Calculated properties

SevenNet-0 (machine-learned potential) run on tetragonal V3NbFe2 intermetallic (space group P4/mmm) (remark: doubtful: it relaxed to a cell whose proportions differ from the given one's by over 8%; without LO-TO splitting) finished: highest zone-center phonon frequency = 294 cm⁻¹
PET-OMat-S+D3(BJ) (machine-learned potential) run on MgCu2SnTe4 (space group I-42m) (remark: without LO-TO splitting) finished: highest zone-center phonon frequency = 279 cm⁻¹